{"formula": "zinc-blende CdTe", "sg": "F-43m", "case": "Cl on Te's site next to P on Te's site, charge 0, atom: Cl with 3 Cd at 2.77 to 2.81 Å, part of the defect", "xc": "HSE06 ΔSCF on r2SCAN geometries", "remark": "such values missed their lab check, which had only other elements", "Cl 2p core-level binding energy shift relative to substitutional Cl on the Te site in charge state +1 [eV]": -0.26}
{"formula": "Cu2O", "sg": "Pn-3m", "case": "Cl on O's site next to Cl on O's site, charge 0, atom: Cl with 6 Cu at 2.33 to 2.75 Å and 1 O at 2.84 Å, part of the defect", "xc": "HSE06 ΔSCF on r2SCAN geometries", "remark": "such values missed their lab check, which had only other elements", "Cl 2p core-level binding energy shift relative to substitutional Cl on the O site in charge state +1 [eV]": -3.41}
{"formula": "4H-SiC", "sg": "P63mc", "case": "Cl on C's site next to interstitial O, 4H polytype, charge -1, on the C site with 4 Si at 1.89 Å, atom: Cl with 4 Si at 2.08 to 2.55 Å and 1 O at 2.31 Å, part of the defect", "xc": "HSE06 ΔSCF on r2SCAN geometries", "remark": "such values missed their lab check, which had only other elements", "Cl 2p core-level binding energy shift relative to substitutional Cl on the C site in charge state +3 [eV]": -3.55}